Computed values

Compound; Space group; Method; Remark; Result
trigonal Hf4Al2CF; P-3m1, #164; PET-MAD-S 1.6 (machine-learned potential); -; "modulus of rigidity (Hill average) 67.61 GPa; polycrystalline Young's modulus (Hill) 169.4 GPa; C11 219.5 GPa; C12 60.38 GPa; C13 81.38 GPa; C33 152.7 GPa"
AlPSSe3; P1; PET-OMAD-S (machine-learned potential); -; "modulus of rigidity (Hill average) 14.29 GPa; polycrystalline Young's modulus (Hill) 35.70 GPa; ν (Hill average) 0.249; longitudinal acoustic velocity (polycrystalline average) 3.403 km/s; vt (polycrystal) 1.968 km/s; Debye temperature from elastic constants 223.9 K"
monoclinic ordered Ta0.5Nb0.5As; Pc, #7; PET-OMAD-S (machine-learned potential); -; "modulus of rigidity (Hill average) 82.69 GPa; polycrystalline Young's modulus (Hill) 212.8 GPa; highest Gamma-point phonon wavenumber of the calculated cell 285.5 cm⁻¹; mixing enthalpy with respect to I41md NbAs and I41md TaAs -2.143 meV per atom; ν (Hill average) 0.287; longitudinal acoustic velocity (polycrystalline average) 5.194 km/s"
monoclinic ordered Pt3Si1.5Ge0.5; C2/m, #12; PET-OMat-S (machine-learned potential); -; "modulus of rigidity (Hill average) 65.06 GPa; polycrystalline Young's modulus (Hill) 175.2 GPa; highest Gamma-point phonon wavenumber of the calculated cell 370.0 cm⁻¹; mixing enthalpy with respect to Cmcm Pt3Ge2 and Cmcm Pt3Si2 -3.949 meV per atom; ν (Hill average) 0.347; longitudinal acoustic velocity (polycrystalline average) 4.424 km/s"
orthorhombic Mn2InGa2; Cmmm, #65; PET-OMat-S (machine-learned potential); not the ground state; "modulus of rigidity (Hill average) 21.70 GPa; polycrystalline Young's modulus (Hill) 58.10 GPa; ν (Hill average) 0.339; longitudinal acoustic velocity (polycrystalline average) 3.478 km/s; vt (polycrystal) 1.717 km/s; Debye temperature from elastic constants 225.8 K"
orthorhombic BaAlIn2Ge; Imm2, #44; PET-OMat-S (machine-learned potential); -; "modulus of rigidity (Hill average) 13.85 GPa; polycrystalline Young's modulus (Hill) 37.12 GPa; ν (Hill average) 0.340; longitudinal acoustic velocity (polycrystalline average) 3.200 km/s; vt (polycrystal) 1.577 km/s; Debye temperature from elastic constants 174.0 K"
rhombohedral ScInS2; R-3m, #166; DFT-LDA; -; "modulus of rigidity (Hill average) 34.91 GPa; polycrystalline Young's modulus (Hill) 87.85 GPa; C11 109.0 GPa; C12 30.00 GPa; C13 36.60 GPa"
Ge2Sn3; R3m; DFT (PBEsol); -; "modulus of rigidity (Hill average) 25.36 GPa; polycrystalline Young's modulus (Hill) 64.94 GPa; C11 84.87 GPa; C12 34.44 GPa; C13 28.08 GPa; C33 92.06 GPa"
monoclinic BaIn2Te2Se2; C2, #5; DFT (PBEsol); -; "modulus of rigidity (Hill average) 15.01 GPa; polycrystalline Young's modulus (Hill) 37.68 GPa; highest Gamma-point phonon wavenumber of the calculated cell 216.0 cm⁻¹; mixing enthalpy with respect to I422 BaIn2Te4 and I422 BaIn2Se4 12.03 meV per atom; ν (Hill average) 0.255; longitudinal acoustic velocity (polycrystalline average) 2.865 km/s"
MgZnCd2Te4; Pm; PET-OMAD-S (machine-learned potential); -; "modulus of rigidity (Hill average) 14.50 GPa; polycrystalline Young's modulus (Hill) 38.83 GPa; highest Gamma-point phonon wavenumber of the calculated cell 256.8 cm⁻¹; mixing enthalpy with respect to Pmc21 MgCdTe2 and Pmc21 ZnCdTe2 5.118 meV per atom; ν (Hill average) 0.339; longitudinal acoustic velocity (polycrystalline average) 3.355 km/s"
cubic YRhTe; F-43m, #216; PET-MAD-S 1.6 (machine-learned potential); -; "modulus of rigidity (Hill average) 41.76 GPa; polycrystalline Young's modulus (Hill) 110.5 GPa; C11 166.6 GPa; C12 73.39 GPa; C44 38.81 GPa; ν (Hill average) 0.324"
orthorhombic Ca2AsN3; Cmc21, #36; PET-OMat-S (machine-learned potential); -; "modulus of rigidity (Hill average) 43.92 GPa; polycrystalline Young's modulus (Hill) 114.8 GPa; highest Gamma-point phonon wavenumber of the calculated cell 764.2 cm⁻¹; ν (Hill average) 0.307; longitudinal acoustic velocity (polycrystalline average) 6.695 km/s; vt (polycrystal) 3.530 km/s"
cubic Sr3SiO5 (strontium oxyorthosilicate); P-43m, #215; MACE-MPA-0+D3(BJ) (machine-learned potential); -; "modulus of rigidity (Hill average) 40.48 GPa; polycrystalline Young's modulus (Hill) 104.4 GPa; C11 117.5 GPa; C12 65.31 GPa; C44 54.36 GPa; ν (Hill average) 0.290"
tetragonal Ga4Al2Sb3As3; P-4m2, #115; DFT (PBEsol); -; "modulus of rigidity (Hill average) 34.13 GPa; polycrystalline Young's modulus (Hill) 85.92 GPa; C11 110.9 GPa; C12 24.14 GPa; C13 43.08 GPa; C33 91.84 GPa"
hexagonal AuCuAl2O4; P-6m2, #187; PET-MAD-S 1.6 (machine-learned potential); -; "modulus of rigidity (Hill average) 83.36 GPa; polycrystalline Young's modulus (Hill) 216.0 GPa; C11 303.9 GPa; C12 87.72 GPa; C13 82.93 GPa; C33 507.6 GPa"
hexagonal TeAsCl; P63mc, #186; PET-MAD-S 1.6+D3(BJ) (machine-learned potential); -; "modulus of rigidity (Hill average) 18.71 GPa; polycrystalline Young's modulus (Hill) 46.23 GPa; C11 65.81 GPa; C12 23.00 GPa; C13 15.19 GPa; C33 36.96 GPa"
L12 tantalum trialuminide; -; PET-OMAD-S (machine-learned potential); -; "modulus of rigidity (Hill average) 41.24 GPa; polycrystalline Young's modulus (Hill) 111.1 GPa; C11 146.4 GPa; C12 108.4 GPa; C44 68.76 GPa; ν (Hill average) 0.347"
PbSiS2Se2; C2; PET-OMat-S (machine-learned potential); -; "modulus of rigidity (Hill average) 6.60 GPa; polycrystalline Young's modulus (Hill) 16.45 GPa; ν (Hill average) 0.247; longitudinal acoustic velocity (polycrystalline average) 2.190 km/s; vt (polycrystal) 1.270 km/s; Debye temperature from elastic constants 133.6 K"
cubic VCr3; Fm-3m, #225; PET-OMAD-S (machine-learned potential); -; "modulus of rigidity (Hill average) 71.40 GPa; polycrystalline Young's modulus (Hill) 194.1 GPa; highest Gamma-point phonon wavenumber of the calculated cell 298.1 cm⁻¹; mixing energy relative to V and Cr in the Im-3m structure -71.51 meV per atom; ν (Hill average) 0.359; longitudinal acoustic velocity (polycrystalline average) 6.581 km/s"
K3Ag3Sb2; R-3m; PET-OMat-S+D3(BJ) (machine-learned potential); -; "modulus of rigidity (Hill average) 9.81 GPa; polycrystalline Young's modulus (Hill) 25.81 GPa; C11 40.06 GPa; C12 13.55 GPa; C13 15.08 GPa; C33 42.52 GPa"
rhombohedral IrCo3Si4; R3, #146; DFT (PBEsol); -; "modulus of rigidity (Hill average) 107.0 GPa; polycrystalline Young's modulus (Hill) 280.6 GPa; C11 383.1 GPa; C12 175.2 GPa; C13 173.7 GPa; C33 426.6 GPa"
orthorhombic In4GaBAs6; C222, #21; DFT (PBEsol); -; "modulus of rigidity (Hill average) 31.79 GPa; polycrystalline Young's modulus (Hill) 81.94 GPa; ν (Hill average) 0.289; Vickers hardness (empirical model) 4.800 GPa; longitudinal acoustic velocity (polycrystalline average) 4.363 km/s; vt (polycrystal) 2.378 km/s"
hexagonal ScHf3Ta2; P-62m, #189; MACE-MPA-0 (machine-learned potential); doubtful: the cell is unstable against strain in DFT; "modulus of rigidity (Hill average) 30.99 GPa; polycrystalline Young's modulus (Hill) 85.74 GPa; C11 157.0 GPa; C12 120.5 GPa; C13 85.68 GPa; C33 205.5 GPa"
trigonal ordered Mg0.5Cd0.5Be2Te3; P3, #143; PET-OMat-S (machine-learned potential); -; "modulus of rigidity (Hill average) 22.46 GPa; polycrystalline Young's modulus (Hill) 57.98 GPa; highest Gamma-point phonon wavenumber of the calculated cell 463.4 cm⁻¹; mixing enthalpy with respect to P31m Be5CdTe6 and P31m Mg5CdTe6 42.16 meV per atom; ν (Hill average) 0.290; longitudinal acoustic velocity (polycrystalline average) 3.950 km/s"
rhombohedral MgSc2SnO6; R3, #146; rigid-ion Morse (force field); -; "modulus of rigidity (Hill average) 87.51 GPa; polycrystalline Young's modulus (Hill) 225.7 GPa; C11 305.4 GPa; C12 128.6 GPa; C13 117.2 GPa; C33 274.8 GPa"
rhombohedral InNiF6; R-3, #148; PET-OMat-S (machine-learned potential); -; "modulus of rigidity (Hill average) 26.51 GPa; polycrystalline Young's modulus (Hill) 63.13 GPa; C11 64.06 GPa; C12 -3.74 GPa; C13 34.41 GPa; C33 86.03 GPa"
half-Heusler LiZnAs; F-43m; PET-OMat-S+D3(BJ) (machine-learned potential); -; "modulus of rigidity (Hill average) 49.54 GPa; polycrystalline Young's modulus (Hill) 115.1 GPa; C11 112.8 GPa; C12 28.70 GPa; C44 55.26 GPa; ν (Hill average) 0.162"
Ga4As2PSb; I-4; PET-OMat-S (machine-learned potential); -; "modulus of rigidity (Hill average) 38.25 GPa; polycrystalline Young's modulus (Hill) 94.01 GPa; highest Gamma-point phonon wavenumber of the calculated cell 317.6 cm⁻¹; mixing enthalpy with respect to I-42m Ga4P3Sb and I-42m Ga4As3Sb 4.446 meV per atom; ν (Hill average) 0.229; Vickers hardness (empirical model) 5.775 GPa"
In4NP2As; Cm; GFN1-xTB (tight binding); -; "modulus of rigidity (Hill average) 21.48 GPa; polycrystalline Young's modulus (Hill) 57.77 GPa; ν (Hill average) 0.345; Vickers hardness (empirical model) 3.243 GPa; longitudinal acoustic velocity (polycrystalline average) 4.163 km/s; vt (polycrystal) 2.026 km/s"
orthorhombic Ta3Ir6CuAu2; Immm, #71; MACE-MPA-0 (machine-learned potential); -; "modulus of rigidity (Hill average) 112.3 GPa; polycrystalline Young's modulus (Hill) 297.3 GPa; highest Gamma-point phonon wavenumber of the calculated cell 183.6 cm⁻¹; mixing enthalpy with respect to I4/mmm TaIr2Cu and I4/mmm TaIr2Au -2.921 meV per atom; ν (Hill average) 0.323; longitudinal acoustic velocity (polycrystalline average) 4.709 km/s"
tetragonal K2CaMgP2; P-4m2, #115; PET-MAD-S 1.6 (machine-learned potential); -; "modulus of rigidity (Hill average) 17.55 GPa; polycrystalline Young's modulus (Hill) 43.91 GPa; C11 64.27 GPa; C12 9.69 GPa; C13 18.93 GPa; C33 42.47 GPa"
triclinic Cd2HgSSe2; P1, #1; MACE-MPA-0 (machine-learned potential); -; "modulus of rigidity (Hill average) 13.16 GPa; polycrystalline Young's modulus (Hill) 35.71 GPa; highest Gamma-point phonon wavenumber of the calculated cell 246.2 cm⁻¹; mixing enthalpy with respect to Cc Cd3SSe2 and Cc Hg3SSe2 -0.045 meV per atom; ν (Hill average) 0.357; longitudinal acoustic velocity (polycrystalline average) 3.181 km/s"